Simulation summary

a free-standing (211) slab of antipolar orthorhombic (Pbca) Hf₀.₅Zr₀.₅O₂ with 5 cation layers (Miller indices referred to a 10.0 × 5.2 × 5.1 Å cell, alternating Hf and Zr planes, under +1.5% biaxial strain, clean surfaces) was studied in r²SCAN+rVV10 (remark: this method missed its lab check; it may have no barrier to the lower form; only metastable), where its interlayer relaxation between cation layers 1 and 2 relative to the bulk (numbered from the surface with the higher vacuum level) equals 0.2 %, its interlayer relaxation between cation layers 2 and 3 relative to the bulk (numbered from the surface with the higher vacuum level) equals 0.1 %, its interlayer relaxation between cation layers 3 and 4 relative to the bulk (numbered from the surface with the higher vacuum level) equals 0.1 % and its interlayer relaxation between cation layers 4 and 5 relative to the bulk (numbered from the surface with the higher vacuum level) equals 0.3 %.